Within CHGNet 0.3.0 (machine-learned potential), BaK₂Si₄ [Ima2] (under biaxial strain of +1.5% in the (001) plane) (remark: doubtful: it relaxed to a cell whose proportions differ from the given one's by over 8%) is found to have an energy relative to the unstrained cell of 1.127 meV/atom and a mean in-plane stress, positive in tension of 0.394 GPa.
Within PET-OMAD-S (machine-learned potential), Pb6S3SeTe2 [C2/m] (+1.6% uniaxial strain along [100]) is found to have an energy relative to the unstrained cell of 0.692 meV/atom and a uniaxial stress, positive in tension of 0.531 GPa.